Computed values

Task: estimate the r2SCAN+rVV10 result for NaScHfO4 (Pmc21).
Answer: formation energy -3.48 eV per atom

Q: What does r2SCAN+rVV10 give for AlHf3N4 (Pm-3m, #221)?
A: The volume is 11.1 Å³ per atom.